Simulation summary

## ordered Zr0.75Ti0.25Sb [R3, #146]
r2SCAN results
remark: metallic, and in good metals electrons carry most of the heat
B/G: 1.85
longitudinal elastic wave velocity (vl): 4.97 km/s
transverse sound velocity: 2.79 km/s
average speed of sound: 3.10 km/s
characteristic Debye temperature Θ: 329 K
κ_min: 0.75 W/(m K)

## Ni7As [Fm-3m, #225]
r2SCAN results
Vzz(As): 0.00 ×10²¹ V/m²